Calculated properties

Crystal; Symmetry; System; Method; Typical Ru–Ru nearest-neighbor distance [Å]; Typical nearest-neighbor distance from Ru to Sc [Å]; Typical nearest-neighbor distance from Ru to Al [Å]; Typical Sc–Sc nearest-neighbor distance [Å]; Typical nearest-neighbor distance from Sc to Al [Å]; Typical Al–Al nearest-neighbor distance [Å]
scandium trialuminide; Pm-3m; randomly distributed substitutional Ru on Al sites, c = 5.8/100 per lattice site, or 8% relative to Al sites only; DFT (PBEsol); 3.35; 2.84; 2.68; 4.03; 2.83; 2.81